Simulation summary

| compound | space group | case | theory | remark | surface energy γ [J/m2] |
|---|---|---|---|---|---|
| Ca₃Al₂Sb₄ | C2/c, No. 15 | (001) surface plane | r2SCAN | - | 0.5 |
| LiPdBe₄ | F4̄3m, No. 216 | (111) surface plane | r2SCAN | - | 1.8 |
| LiSbO₂ | P2₁/c, No. 14 | (010) surface plane | r2SCAN+rVV10 | - | 0.1 |
| NbNOF₆ | P1̄, No. 2 | (101) surface plane | r2SCAN+rVV10 | - | 0.2 |
| Pb₈Ti₈O₂₃ | Pm, No. 6 | (203̄) surface plane | r2SCAN+U | may be polar | 0.9 |
| TlCu₄TeSe₂ | P4/mmm, No. 123 | (103) surface plane | r2SCAN | - | 0.3 |
| Li2O | Pn-3m | (210) surface | r2SCAN | perhaps lowered by a distortion | 0.1 |
| NaVN2 | I-42d | (116) surface | r2SCAN | may be polar | 1.6 |